DFT results

Formula; Case; Functional; Remark; Result
W (110), bare; "reaction Mo(cht)(CO)3 → C10H7MoO3* + H* (by C-H scission; Mo(cht)(CO)3 = tricarbonyl(cycloheptatriene)molybdenum), in-plane cell area 1.13 nm²"; r2SCAN+rVV10; this method missed its lab check on barriers; transition-state energy (relative to the separated reactants) -6.11 eV
amorphous SiO2 with 4.1 OH per nm²; "reaction O-[C4H12NSi]* + AlMe3 → O-AlMe2* + [C4H12NSi]Me (AlMe3 = trimethylaluminium) at a full inhibitor layer of bis(dimethylamino)dimethylsilane (bound by SiMe2(NMe2)2 + H* → SiC4H12N* + C2H7N; 2.1 per nm²), 1.45 nm² cell"; ωB97M-V//r2SCAN+rVV10; "not checked against measurements; one patch of a glass that a learned potential made; the slab has a lower form"; "transition-state energy (relative to the separated reactants) 0.61 eV; activation barrier (from the adsorbed state) 1.91 eV; reaction energy (from the separated reactants to the adsorbed products) -1.57 eV"